Calculated properties

## Co2ZrAl (space group Fm-3m)
r2SCAN results
largest atomic moment: 1.26 μB
magnetisation: 0.00 T
size of the spin polarisation at Fermi level: 0.0 %
lead of parallel spins over the best other order: -52 meV per magnetic atom
lab value: saturation moment per atom = 0.15 μB (L2_1)

## Gd6BSb2 (space group P-62m)
PBE results
largest atomic moment: 7.35 μB
magnetisation: 2.27 T
size of the spin polarisation at Fermi level: 46 %
lead of parallel spins over the best other order: 37 meV per magnetic atom